Simulation summary

| Compound | Theory | Remark | Nearest-neighbour distance to Cr at the preferred adsorption site [angstrom] | Height h at the preferred adsorption site, above the top atom of the clean surface [angstrom] | Bader charge at the most stable site [e] | Adatom local spin magnetic moment, magnitude, by Hirshfeld analysis at the energetically most favourable site [μB] |
|---|---|---|---|---|---|---|
| a single W adatom on Cu(111) with Cr in a quarter of its top layer | GGA-PBEsol | functionals disagree on its spin; the added element's arrangement is assumed | 1.95 | 1.46 | 0.19 | 0.25 |